transition-state theory on HSE06-D3(BJ)//r2SCAN+rVV10 gives the etch step *Ni + *OH + HCl(g) → *Ni-Cl + H2O(g) (HCl turning OH into H2O; once the site has reacted with 1 HCl) on bare NiO(100) (1.38 nm² cell) (remark: not checked against measurements; a barrierless path may exist; no Hubbard U) a log10 of the rate of crossing the barrier in s⁻¹ (from the gas at 1 Torr, per free site, 25 °C) of 0.8, a log10 of the rate of crossing the barrier in s⁻¹ (from the gas at 1 Torr, per free site, 250 °C) of 1.7, a log10 of the rate of crossing the barrier in s⁻¹ (from the gas at 1 Torr, per free site, 600 °C) of 2.3, a log10 of the rate constant of crossing the barrier in s⁻¹ (from the adsorbed state, 25 °C) of 1.3, a log10 of the rate constant of crossing the barrier in s⁻¹ (from the adsorbed state, 250 °C) of 6.2 and a log10 of the rate constant of crossing the barrier in s⁻¹ (from the adsorbed state, 600 °C) of 8.9.
LAK on r2SCAN geometries gives an O atom (bonded to 1 Ga and 2 Zn; 3.11 Å from the defect) at interstitial H (charge -1; as a hydroxyl; nearest metals Zn at 2.5 Å, Zn at 2.6 Å, Zn at 2.7 Å, Zn at 3.0 Å and Zn at 3.0 Å) in amorphous gallium zinc oxide with an atomic Ga:Zn ratio of 1:5 (remark: such values missed their lab check; a learned potential made the glass; it may ionize in a larger cell; metals trap two of the electrons, and in HSE06 such forms are almost never as stable as charge +1) a quadrupole coupling C_Q of ¹⁷O of 4.55 MHz.
optB88-vdW//rev-vdW-DF2 predicts that N2H4 adsorbed on the Mo(110) surface with 1.7 preadsorbed Cp ligands per nm² (surface cell area 1.75 nm²) (remark: the same calculation in rev-vdW-DF2 missed its lab check on clean surfaces) has an adsorption energy (negative if bound) of -1.41 eV.
DFT-HSE06 gives interstitial W in diamond cubic Si (space group Fd-3m) (charge +1, spin 1/2, about C3v symmetry, nucleus: Si with 4 Si at 2.34 to 2.38 Å and 1 W at 2.50 Å, 2.5 Å from the atom with the most spin) (remark: sensitive to the k-mesh) a net spin on the atom (in its Voronoi cell) of 0.009 electrons, a net s spin on the atom (in its PAW sphere) of -0.005 electrons, a net p spin on the atom (in its PAW sphere) of -0.017 electrons and a net d spin on the atom (in its PAW sphere) of 0.015 electrons.
ωB97X-D3(BJ) gives gaseous HfI⁺ (singlet, cation of: hafnium monoiodide) a Hirshfeld charge on the Hf atom of 0.86 e and a Hirshfeld charge on the I atom of 0.14 e.
LAK on r2SCAN geometries predicts that a Ga atom (bonded to 4 O at 1.82 to 1.92 Å) in amorphous In-Ga-Zn oxide (In:Ga:Zn = 5:1:6) (defect-free, quenched sample 2) (remark: such values missed their lab check; a learned potential made the glass) has a quadrupole coupling C_Q of ⁷¹Ga of -15.9 MHz.
PBE0-D3(BJ)//ωB97X-D3(BJ) gives the gas-phase dissociation InCl2(AsH3) → InCl(AsH3) + Cl (remark: not checked against measurements) a bond dissociation energy at 0 K of 2.13 eV.
harmonic transition-state theory on optB88-vdW//rev-vdW-DF2 predicts that the reaction CH3CC* + O* → CH2CC* + OH* on Co(0001) (remark: the same calculation in rev-vdW-DF2 missed its lab check on barriers) has a log10 of the forward rate constant in s⁻¹ (200 °C, per site at unit coverages) of -0.5, a log10 of the forward rate constant in s⁻¹ (300 °C, per site at unit coverages) of 1.8, a log10 of the forward rate constant in s⁻¹ (400 °C, per site at unit coverages) of 3.5 and a log10 of the backward rate constant in s⁻¹ (300 °C, per site at unit coverages) of 6.8.
r2SCAN+rVV10 gives one adsorbed Cu atom at an A-type step (square, {100}-like step face) on Cu(111) a distance to the nearest Cu atom (at the step's foot) of 2.37 Å, a Bader charge (at the step's foot) of 0.01 e and a magnitude of its Hirshfeld spin moment (at the step's foot) of 0.00 μB.
r2SCAN with semicore states gives an O atom (bonded to 2 In, 1 Ga and 1 Zn at 1.83 to 2.49 Å) in non-crystalline In–Ga–Zn oxide with [In]:[Ga]:[Zn] = 3:1:2 (defect-free, melt-quenched sample 3) (remark: such values missed their lab check; a learned potential made the glass) a quadrupole coupling C_Q of ¹⁷O of 3.50 MHz.
DFT-HSE06 predicts that the nitrogen-on-oxygen substitutional defect in amorphous indium-gallium-zinc oxide (In:Ga:Zn molar ratio of 3:1:1) (at an O site with original bond lengths of 1.85 and 1.95 Å (Ga–O) and 2.16 Å (In–O)) (remark: a learned potential made the glass; not checked against measurements, and a related check on crystals missed; a single hole may be bound too weakly; one site in one model) has an effective correlation energy U of 0.20 eV.
scalar-relativistic PBE0 predicts that a two-atom system of uncharged S and Sr in free space (lowest-energy electronic solution found, vs. two non-interacting atoms) (remark: not checked against measurements) has an interaction energy (0.5 Å apart) of 1191.4 eV, an interaction energy (0.6 Å apart) of 675.2 eV, an interaction energy (0.7 Å apart) of 420.0 eV, an interaction energy (0.8 Å apart) of 276.3 eV, an interaction energy (0.9 Å apart) of 184.7 eV and an interaction energy (1 Å apart) of 122.9 eV.
LAK ΔSCF on r2SCAN geometries predicts that a Zn atom (neighbours O at 1.88, 1.89 and 1.93 Å; nearest metal Ga at 2.77 Å; 2.05 Å from the defect) at an O vacancy (charge +2; the missing O was bonded to 1 In and 3 Zn; nearest metals Zn at 1.9 Å, Zn at 2.1 Å, In at 2.2 Å, Zn at 2.5 Å and Zn at 3.6 Å) in non-crystalline In–Ga–Zn oxide with [In]:[Ga]:[Zn] = 1:1:4 (remark: not checked against measurements; a learned potential made the glass; without the cell's charged background, about 0.2 eV higher per unit of positive charge) has a core-level Zn 2p binding-energy shift (relative to its element's mean in the defect-free film) of 1.06 eV.
DFT-r2SCAN gives a Zn atom (bonded to 5 O; 2.56 Å from the defect) at interstitial H (charge +1; as a hydroxyl; nearest metals Zn at 2.3 Å, In at 2.5 Å, Zn at 2.6 Å, Ga at 2.6 Å and Zn at 2.8 Å) in InGaZnO4 in the amorphous phase (remark: not checked against measurements; a learned potential made the glass; without the cell's charged background, about 0.2 eV higher per unit of positive charge; with the core hole its sign may differ) an initial-state Zn 1s binding-energy shift (relative to its element's mean in the defect-free film) of 0.27 eV and an initial-state Zn 1s binding-energy shift (relative to the same atom without the defect) of 0.11 eV.
rev-vdW-DF2 gives the reaction Ru(acac)3* → Ru(acac)2* + acac* on Ru(0001) precovered with 1.3 acac per nm² (1.59 nm² cell, acac: acetylacetonate) (remark: this method missed its lab check on clean surfaces' barriers; the barrier may be too high, as the path starts above the reactants' lowest state; DFT didn't follow the whole path) an activation barrier from the adsorbed reactant of 0.70 eV.
RPBE on rescaled r2SCAN geometries gives a free-standing wire, 0.47 nm across and running along [001], of nickel monosilicide (space group Pnma) (8-atom Ni4Si4 repeat unit, axial transport at 300 K) (remark: not checked against measurements) a ballistic conductance (Fermi level shifted by -0.2 eV) of 1.55 G₀, a ballistic conductance (Fermi level shifted by -0.1 eV) of 2.09 G₀, a ballistic conductance (Fermi level shifted by +0.1 eV) of 2.26 G₀ and a ballistic conductance (Fermi level shifted by +0.2 eV) of 1.90 G₀.
HISS predicts that Hf-site Ga near the a-HfO2/a-InGaZn4O7 interface (6.1 Å into the amorphous HfO2 from interface 1, at a site bonded to 7 O, Fermi level at the VBM of amorphous InGaZn4O7, against α-Ga and hcp Hf) (remark: one site in one model; includes a wider rearrangement of the stack; a hybrid's energy for a metal is a doubtful reference; not checked against measurements) has a formation energy (charge +1) of 4.90 eV.
HSE06 (relaxed in HSE06) predicts that the self-trapped-hole peroxide state (q = +2) in amorphous Ga2O3 (residing within a few Å of an O atom with states at the top of the valence band, original first shell: Ga at 1.78, 1.92 and 1.94 Å) (remark: a learned potential made the glass; not checked against measurements, and a related check on crystals missed; one site in one model) has a transition level below conduction band (+2/0) of 2.25 eV and a transition level above valence band (+2/0) of 1.36 eV.
RPBE//r2SCAN+rVV10 gives the reaction In* + F* + SiBr4(g) → InBr* + SiFBr3(g) at a top In atom (originally bonded to 3 O and 3 F) on bixbyite-structure In2O3(111) fluorinated to 3.4 F per nm² (1.78 nm² surface cell) (remark: not checked against measurements) a reaction energy of the ligand's uptake of -0.77 eV.
PBE0-D3(BJ) on r2SCAN+rVV10 geometries gives one Kr atom in amorphous SiCN:H with a hydrogen content of 39 at.% (simulation cell Si36N22C28H54) (at the bottleneck window of one cell, a ring made up of 13 Si, 10 C and 3 N, centered 1.66 Å from the nearest atom of the guest-free glass, shortest contact r(Kr···H) = 2.51 Å) (remark: not checked against measurements; the glass is a bond-switching model) a barrier to permeation (highest point of the easiest path through the glass, relative to the free gas) of 0.84 eV and a barrier to diffusion (highest point of the easiest path through the glass, relative to the lowest site) of 1.11 eV.
DFT-HSE06 gives an O vacancy with added H near the interface of orthorhombic Hf0.5Zr0.5O2(100) on amorphous SiO2 (0.7 Å beyond interface 1, inside orthorhombic Hf0.5Zr0.5O2) (remark: one site in one model; shallow levels aren't counted; the passivant doesn't stay bonded at the defect; includes a wider rearrangement of the stack; its depth differs with its charge) a stable charge with the Fermi level at the VBM of orthorhombic Hf0.5Zr0.5O2 of 3 e and a stable charge with the Fermi level at the CBM of orthorhombic Hf0.5Zr0.5O2 of 0.00 e.
RPBE//rev-vdW-DF2 predicts that Ir(CH2CHCH2)2 adsorbed on IrAl(110) exposing both Al and Ir atoms (remark: the same calculation in rev-vdW-DF2 missed its lab check; a bond is so stretched that an adsorbate may be little more than its pieces; some starts fell apart, so it may be short-lived) has a formation energy (against Ir(s), CH4(g) and H2(g)) of 7.26 eV.
DD-RSH-CAM predicts that W(i) in hafnon (hafnium silicate) (remark: a lower state may be missing; this method missed its lab check on levels) has a zero phonon line (electron capture at charge +3) of 4.49 eV, a relaxation energy (electron capture at charge +3) of 1.02 eV, a mean phonon energy (electron capture at charge +3) of 79 meV, a lower bound on the Huang Rhys factor (electron capture at charge +3) of 12.8, a classical barrier to nonradiative capture (electron capture at charge +3) of 2.97 eV and an emission peak if radiative (electron capture at charge +3) of 3.48 eV.
r2SCAN + a wind-force scattering model gives a single Zr self-diffusion hop by the vacancy mechanism in zirconium disilicide (space group Cmcm) (hop length 3.69 Å, hop vector (-1, 0, 0) in units of the lattice vectors a, b, c) (remark: this method missed its lab check; its sign is often wrong in transition metals) an electron-wind coefficient K, the wind's effective charge times the resistivity (negative if pushed along the electron flow) (current along the jump) of -204 μΩ cm.